Calculated properties

Compound & Symmetry & Case & Functional & Remark & Result \\
\hline
TiGeO$_{4}$ & P2$_{1}$ & 2/2 superlattice & GLLB-SC & doubtful & directional harmonic mean hole mass ⟨1/m$_{h}$*⟩⁻¹ 3.618 m_e \\
Sc4Os3Ru3Co2 & R-3m & 1 + 1 superlattice & GGA-PBEsol & - & average DOS within approximately ±0.4 eV of the Fermi level 0.981 states/eV per atom; electron spin polarization in an energy window around E$_{F}$ -14.80 %; largest local magnetic moment (spin contribution) 0.535 μ_B \\
CsPbAs & R3m & - & PET-OMAD-S (machine-learned potential) & - & V/N 36.4 Å³/atom \\
Mg$_{2}$ZrTiO$_{6}$ & R3 & 1/1 superlattice & HSE06 & - & V/N 10.8 Å³/atom \\